DFT results

## cleavage of the Si–O bond in Si(OH)3-OH by aqueous HF, 2 additional explicit water molecules, 1 M etchant, associative mechanism
r2SCAN-D4/SMD//B3LYP-D4 results
remark: this method missed its lab check; in ωB97M-V/SMD it lies below a neighboring minimum, so is no barrier from that side
Gibbs energy of the second transition state relative to the separated reactants (2 H transfers, 25 °C): 37.4 kJ/mol

## Si(100)-(2×1), with one F on each dimer atom, etch step (*Si)SnF3 + HF(g) → *SiH + SnF4(g) (HF breaking the last Sn-Si back bond; once the site has reacted with 2 F2; Sn in place of the reacting Si atom), 1.18 nm² cell
r2SCAN+rVV10 results
remark: this method missed its lab check on barriers
activation barrier (from the adsorbed state): 1.87 eV
transition-state energy (relative to the separated reactants): 1.38 eV

## scission of AlH3Cl* into AlH3* and Cl* on γ-TiAl(110) terminated by Al
RPBE//rev-vdW-DF2 results
remark: this method puts whole depositions too far uphill; a bond is so stretched that an adsorbate may be little more than its pieces
reaction energy (each species adsorbed separately): 0.66 eV

## Sc5Ge3 [P63/mcm], cell and coordinates from the r²SCAN meta-GGA
PBEsol + Boltzmann transport with a constant mean free path results
remark: the same calculation in r2SCAN missed its lab check
apparent carrier density from the size of the mean Hall coefficient at 295 K: 0.840 ×10²² cm⁻³
Hall mobility at 295 K per nm of mean free path: 2.16 cm²/(V s)

## H3O⁺-assisted aqueous reaction of HF with the low-k SiOCH model cluster SiF3-CH3 that breaks the Si–C bond, associative reaction path, 1 M etchant as a preformed complex, 3 added explicit waters
r2SCAN-D4/SMD//B3LYP-D4 results
remark: this method missed its lab check
Gibbs energy barrier at 25 °C (largest rise from the reactants or any minimum reached first): 139.1 kJ/mol
log10 of the Eyring rate per bond in s⁻¹ (25 °C, 1 mol/L of preassociated etchant): -11.6

## In-Ga-Zn oxide (amorphous, 10:1:1 metal atomic ratio), In atom (neighbours O at 2.10, 2.16, 2.17 and 2.36 Å; H at 1.85 Å; nearest metal Zn at 2.96 Å; 1.85 Å from the defect) at an O vacancy holding one H (charge -1; as H on metal; the missing O was bonded to 3 In and 1 Zn; nearest metals In at 1.7 Å, In at 2.0 Å, In at 2.3 Å, In at 3.5 Å and In at 3.9 Å)
HSE06 on r2SCAN geometries results
remark: such values missed their lab check, which had only other elements; a learned potential made the glass; it may ionize in a larger cell; metals trap two of the electrons, and in HSE06 such forms are almost never as stable as charge +1
quadrupole coupling C_Q of ¹¹⁵In: -139 MHz
field-gradient asymmetry η: 0.68

## 180° domain wall on the (010) plane of Pca2_1 HfO2, +1% biaxial strain across the polar axis, wall with polar layers in register and the tetragonal pattern reversed (locally Pbca)
r2SCAN+rVV10 results
mean bond length of Hf (inside a domain): 2.153 Å
mean bond length of Hf (at the wall): 2.151 Å
mean bond length of Hf (at the moving wall's transition state): 2.142 Å

## beta-Si3N4 [P63/m], interstitial Au, charge -2, spin 1/2, about Cs symmetry
r2SCAN on HSE06 geometries results
remark: this charge is never the stable one
net spin on all the Au atoms: 0.08 electrons
net spin on all the N atoms: 0.37 electrons
net spin on all the Si atoms: 0.55 electrons

## gas-phase ion-pair dissociation e⁻ + SF3 → SF2⁺ + F⁻ + e⁻
B2GP-PLYP-D3(BJ)//ωB97X-D3(BJ) results
remark: not checked against measurements
thermochemical threshold energy at 0 K: 9.01 eV

## Si substituting for Al at the Σ5 (310)[001] symmetric tilt grain boundary in CsCl-type RuAl, 3.55 solute atoms per nm²
LAK + Landauer transport results
remark: the same calculation in r2SCAN missed its lab check on pure metals' clean boundaries; may not be converged
specific resistance added to the clean boundary's: 0.2 fΩ m²
specific resistance: 2.77 fΩ m²
mean electron reflection probability: 78.3 %
Landauer conductance per area: 0.2823 ×10¹⁵ S/m²

## H interstitial in amorphous In-Ga-Zn-O (In:Ga:Zn = 3:1:1), in charge state -1, bonded as H–O(Zn)(In)2 with O–Zn 2.14 Å and O–In 2.16, 2.22 Å, next O 1.5 Å from H
r²SCAN results
remark: a learned potential made the glass; this method's wavenumbers just missed their lab check
harmonic O-H stretch wavenumber: 2892 cm-1
O-H bond length: 1.005 Å
Bader charge of H: 0.63 e

## dissociation of adsorbed CH2CH(CH2)O into adsorbed CH2CH(CH)O and H on Mo(111)
RPBE//rev-vdW-DF2 results
activation barrier from the adsorbed reactant: 1.02 eV

## interstitial F in amorphous In-Ga-Zn oxide (In:Ga:Zn = 1:4:1), at a site where it rests at charge -1 as a fluoride ion, with F bonded to Ga at 1.91 Å, In at 2.20 Å, Fermi level at the conduction band minimum, against ½F2
DD-PBE0 results
remark: a learned potential made the glass; not checked against measurements; one site in one model
formation energy (charge -1): -3.38 eV

## Mg in place of Hf in a stack of (010) monoclinic HfO2 between (001) TiN electrodes, in monoclinic HfO2, 3.2 Å from the outermost electrode layer at interface 1, site with 7 O nearest neighbours, areal density 9.4×10¹³ cm⁻²
r²SCAN results
remark: one site in one model
number of Bader electrons that the electrode gains from the defect: -0.88
length of the Mg atom's shortest bond, to O: 1.92 Å
Bader charge of the Mg atom: 1.77 e

## pair of neutral Ba and Hg atoms in vacuum, b = 0 trajectory on the lowest electronic state found, as a function of relative translational energy
scalar-relativistic r2SCAN results
remark: not checked against measurements
distance of closest approach (at 1 eV): 2.594 Å
distance of closest approach (at 3 eV): 2.294 Å
distance of closest approach (at 10 eV): 1.930 Å
distance of closest approach (at 30 eV): 1.619 Å
distance of closest approach (at 100 eV): 1.303 Å
distance of closest approach (at 300 eV): 1.045 Å

## In-Ga-Zn oxide (amorphous, 1:3:2 metal atomic ratio), O atom (bonded to 1 Ga and 2 Zn; 3.60 Å from the defect) at an O vacancy holding two H (charge 0; as two H on metals; the missing O was bonded to 1 In, 1 Ga and 2 Zn; nearest metals Zn at 1.7 Å, Ga at 1.9 Å, Zn at 2.3 Å, In at 2.4 Å and Zn at 3.5 Å)
LAK on r2SCAN geometries results
remark: such values missed their lab check; a learned potential made the glass
quadrupole coupling C_Q of ¹⁷O: 4.41 MHz

## wurtzite Al0.67Sc0.33N with 16.7% La on the cation sublattice, (0001) film, biaxial strain ε = -2%, one quasi-random cation arrangement in an Al24Sc16La8N48 cell
r2SCAN+rVV10 results
density: 4.255 g/cm³
effective polar phonon frequency (perpendicular to c): 466 cm-1
effective polar phonon frequency (along c): 425 cm-1

## AlFBr⁻ + F dissociation channel of electron attachment to an isolated AlF2Br molecule
ωB97M-V//ωB97X-D3(BJ) results
remark: not checked against measurements
thermochemical threshold energy at 0 K: 4.21 eV

## otherwise H-covered 4H-SiC(11-20), reaction BH2* → BH* + H* (decomposition of an adsorbed fragment; the group's H moves to a surface C atom that is bonded to its site) at two bonded surface atoms (Si-BH2 and bare C), 1.07 nm² cell
transition-state theory on RPBE//r2SCAN+rVV10 results
remark: r2SCAN+rVV10 missed its lab check on barriers; other bonds change too; the surface rearranged as it relaxed
log10 of the rate constant of crossing the barrier in s⁻¹ (from the start of the path, 1100 °C): 6.6
log10 of the rate constant of crossing the barrier in s⁻¹ (from the start of the path, 1350 °C): 7.7
log10 of the rate constant of crossing the barrier in s⁻¹ (from the start of the path, 1600 °C): 8.4

## zinc-blende BN, substitutional phosphorus on the nitrogen site (PN), electrically neutral, 1x10^20 defects/cc
r2SCAN + T-matrix and Boltzmann transport results
remark: this method missed its lab check
lattice thermal conductivity at 200 K: 1050 W/(m K)
lattice thermal conductivity at 400 K: 389 W/(m K)
lattice thermal conductivity at 600 K: 294 W/(m K)

## alpha-Al2O3 [R-3c], Ga on Al's site, charge -1, spin 1/2, about C3 symmetry, nucleus: Al with 6 O at 1.85 to 1.99 Å, 4.92 Å from the atom with the most spin, mean of 3 alike
DD-PBE0 on HSE06 geometries results
remark: this charge is never the stable one; the isotropic part lacks core polarization
isotropic ²⁷Al hyperfine coupling a: 4.59 MHz
axial ²⁷Al hyperfine coupling b (A∥ = a + 2b): 0.20 MHz

## MoF6 adsorbed on TiN(111), with a full layer of O in the places of the next N, coverage 1.08 per nm², intact
RPA@PBEsol//r2SCAN+rVV10 results
remark: not checked against measurements; an idealized termination; a bond of the surface opens
adsorption energy (negative if bound): -1.51 eV

## alpha-quartz SiO2 [P3221], substitutional arsenic on the silicon site (AsSi), charge 0, spin 1/2, about C2 symmetry, nucleus: O with 2 Si at 1.61 to 1.62 Å, 4.17 Å from the atom with the most spin, mean of 2 alike
PBEsol on HSE06 geometries results
remark: this charge is never the stable one
isotropic ¹⁷O hyperfine coupling a: -3.59 MHz
axial ¹⁷O hyperfine coupling b (A∥ = a + 2b): -3.22 MHz
quadrupole coupling eQVzz/h of ¹⁷O: -4.69 MHz
net spin on the atom (in its Voronoi cell): 0.018 electrons

## GaP, gallium–phosphorus divacancy (VGa–VP), charge +2, spin 1, about Cs symmetry, nucleus: P with 4 Ga at 2.36 to 2.37 Å, 3.89 Å from the atom with the most spin, mean of 2 alike
HSE results
remark: the isotropic part lacks core polarization
isotropic ³¹P hyperfine coupling a: 18.0 MHz
axial ³¹P hyperfine coupling b (A∥ = a + 2b): 7.72 MHz

## loss of one Cl atom from adsorbed WCl5 to the surface, forming WCl4* and Cl*, on Si-terminated WSi2(112) in the tetragonal phase
harmonic transition-state theory on r2SCAN+rVV10//rev-vdW-DF2 results
remark: the same calculation in rev-vdW-DF2 missed its lab check on barriers; a reactant or product has no intact minimum; further bonds break past the saddle
log10 of the forward rate constant in s⁻¹ (200 °C): 12.1
log10 of the forward rate constant in s⁻¹ (300 °C): 12.3
log10 of the forward rate constant in s⁻¹ (400 °C): 12.4
log10 of the reaction probability per collision from the gas (300 °C): 0.0

## HfB2 [P6/mmm], glide by [0001] on the (11-20) slip plane, cut between adjacent atomic planes with a spacing of 1.57 Å
r²SCAN results
slip vector length: 3.480 Å

## second transition state in the aqueous cleavage of the Ge-Ge bond of Ge(SiH3)2(OH)-GeH3 (a cluster model of SiGe) by OH⁻, 3 further explicit waters, etchant at 1 mol/L, associative path; at this point: Ge-Ge breaks
B3LYP-D4/C-PCM results
Ge-Ge distance (bond to the leaving group): 2.916 Å
magnitude of the imaginary frequency: 96 cm-1

## the reaction 4/3 RuOF4(g) + 4/3 SiH4(g) → Ru(s) + 1/3 RuO4(g) + 4/3 SiF4(g) + 8/3 H2(g)
RPBE//rev-vdW-DF2 results
remark: this method missed its lab check, putting depositions too far uphill
electronic reaction energy: -10.30 eV
reaction free energy with each gas at 1 bar (200 °C): -11.06 eV
reaction free energy with each gas at 1 bar (300 °C): -11.20 eV
reaction free energy with each gas at 1 bar (400 °C): -11.35 eV

## ZnTe [F-43m], (111) coherent twin boundary, rotation twin, with 2×10²⁰ conduction electrons per cubic centimetre
PBEsol on r2SCAN geometries results
remark: not checked against measurements
fault energy: 11.3 mJ/m²

## HfVP [Pnma], c > a > b
r²SCAN results
lattice constant a: 6.556 Å
lattice constant b: 3.468 Å
lattice constant c: 7.838 Å

## cubic diamond (C), iron at a substitutional site (FeC), total magnetic moment 0 μB for q = 0 and 1 μB for q = -1
HSE results
transition level above valence band (0/-1): 3.96 eV
transition level below conduction band (0/-1): 1.33 eV

## AlAs, substitutional chromium on the aluminum site (CrAl)
r²SCAN results
unpaired electrons (charge +1): 2
unpaired electrons (charge 0): 3
unpaired electrons (charge -1): 4
local moment on the Cr atom (charge +1, in its PAW sphere): 2.61 μB
local moment on the Cr atom (charge 0, in its PAW sphere): 2.96 μB
local moment on the Cr atom (charge -1, in its PAW sphere): 3.29 μB